First-principles data

PBEsol gives CsCl-type LiHg [Pm-3m] (r2SCAN structure) a resistivity–mean free path product, constant-λ approximation of 9.16 ×10⁻¹⁶ Ω m².
harmonic transition-state theory on RPBE//rev-vdW-DF2 predicts that the dissociation of adsorbed CH₂NH into adsorbed CH₂ and NH on the Al-terminated Al₃Ti(110) surface has a log10 of the forward rate coefficient in s⁻¹ at 200 °C of 3.0, a log10 of the forward rate coefficient in s⁻¹ at 300 °C of 4.9, a log10 of the forward rate coefficient in s⁻¹ at 400 °C of 6.2, a 300 °C reverse rate constant per site at unit coverages, log10(k/s⁻¹) of -5.1 and a log10 of the reaction probability per gas-surface collision at 300 °C of -6.3.
r²SCAN ΔSCF on HSE06 geometries predicts that an N atom (bonded to 2 Si at 1.70 to 1.72 Å and 1 Al at 1.85 Å; 1.0 Å into the amorphous Si3N4 from the interface at the metal face (0001) of Al0.25Ga0.75N) in a stack of Si₃N₄/Al₀.₂₅Ga₀.₇₅N (polar faces) (remark: atoms' shifts narrowly missed their lab check; one small model of the interface; includes this model's interface dipole) has a N 1s core-level shift with respect to the mean binding energy in the Al₀.₂₅Ga₀.₇₅N interior of -0.10 eV.
r²SCAN+rVV10 gives wurtzite GaN with Zn on 6.25% of the cation sites and W on 2.08% of the cation sites (stress-free, one quasi-random Ga44Zn3WN48 cell) a mean BEC of Ga perpendicular to c of 2.67 e, an average Born effective charge of Ga along the c axis of 2.79 e, a mean BEC of Zn perpendicular to c of 1.91 e, an average Born effective charge of Zn along the c axis of 2.01 e, a mean BEC of W perpendicular to c of 3.36 e and an average Born effective charge of W along the c axis of 4.48 e.